Q: What does PBEsol give for HgPb<sub>3</sub>Se<sub>2</sub>Te<sub>2</sub> in #65 (-1.2% biaxial strain in the (010) plane) (remark: doubtful)?
A: The energy difference ΔE with respect to the unstrained lattice is 3.672 meV per atom.